DFT (PBEsol) predicts that the SrLa2S2F4 (1 0 0) surface (I4/mmm) (4.0 Å thick film) has a surface energy of 0.5 J/m2.
HSE06 hybrid DFT predicts that InSn5Ge6Si4 (P1) (two widely spaced dopants) (remark: doubtful: it includes the strain energy of another functional's geometry) has an interaction energy of the pair (negative for attraction) of 0.157 eV.
r2SCAN meta-GGA predicts that the point defect Sc_Zr in CaZrP2 (R-3m) (1-in-7 replacement) has a lattice constant a of 3.865 Å, a lattice constant c of 19.82 Å, a mean distance from the doped site to its 6 nearest neighbours of 2.695 Å and a change in volume per atom of 0.270 %.
DFT (PBEsol) predicts that a (001) surface slab of Sc6Ag5Sn (approx. thickness: 7 Å, orientation: {110} (parent cubic basis), substitution: Cu for outermost Ag) has a work function of 3.5 eV.
PET-MAD-S 1.6 (machine-learned potential) predicts that BaBF5 (Pmn21) has a bulk modulus of 49 GPa.
r2SCAN meta-GGA gives the (001) surface of ZnSb2 (P21/c) (8.6 Å film) an electron affinity of 3.8 eV.
HSEsol gives HfTa2Nb2 (R-3m) a density of states within about 0.4 eV of the Fermi level of 1.098 states/eV per atom.
r2SCAN meta-GGA predicts that W substituting for V in corundum-type V2O3 (R-3c) (1 in 16) (remark: doubtful) has a density of states within about 0.4 eV of the Fermi level of 0.447 states/eV per atom and a largest spin moment on one atom of 1.613 μB.
DFT (PBEsol) gives MgZnIn2Si2N6 (P1) a static permittivity of 11.
r2SCAN meta-GGA predicts that the point defect Ga_Ge in Sr2Au4Al3Ge (P-4m2) (1-in-4 replacement) has a substitution energy of -0.4 eV.
BEEF-vdW gives the Au5Sn4 (1 0 1) surface (I4/m) (11.3 Å thick film) (remark: doubtful) a density of states within about 0.2 eV of the Fermi level of 0.348 states/eV per atom.
r2SCAN meta-GGA predicts that a (100) surface slab of LaZnAs2 (~8 Å thick, indexed on the ordered crystal's axes) has a density of states within about 0.2 eV of the Fermi level of 0.182 states/eV per atom.
SevenNet-0+D3(BJ) (machine-learned potential) predicts that Gd3CuO6 (P-1) has a shear modulus (Hill average) of 38.02 GPa, a Young's modulus (Hill average) of 99.56 GPa, a Poisson's ratio (Hill average) of 0.309, a longitudinal speed of sound in a polycrystal of 4.154 km/s, a transverse speed of sound in a polycrystal of 2.183 km/s and an elastic Debye temperature of 308.0 K.
r2SCAN+D3(BJ) predicts that W2V2S5Te3 (Pm) has a mean distance from W to its 3 nearest neighbours of 2.383 Å.
rev-vdW-DF2 predicts that AgHS (Aem2) (remark: doubtful: it includes the strain energy of another functional's geometry) has an energy of formation of -0.1 eV/atom.
HISS predicts that the Au2InSn (11-20) surface (R3m) (4.0 Å thick film) (remark: doubtful: it includes the strain energy of another functional's geometry) has a surface energy of 0.6 J/m2.